Calculated properties

wurtzite GaN in P63mc, Pt on Ga's site, charge 0, spin 3/2, about C3v symmetry, nucleus: Ga with 4 N at 1.94 to 1.95 Å, 6.38 Å from the atom with the most spin, mean of 6 alike by r2SCAN on HSE06 geometries (remark: the isotropic part lacks core polarization; in a test radical the isotropic part was over 25% off the all-electron value) -> Fermi contact term for ⁶⁹Ga 1.81 MHz, axial hyperfine coupling constant b of ⁶⁹Ga (with A∥ = a + 2b) 0.25 MHz